{"formula": "MgBeCdSe3", "sg": "Cc, #9", "xc": "HSE06", "alloy formation enthalpy from the Cc parent compounds Be2CdSe3 and Mg2CdSe3 [meV per atom]": 10.45}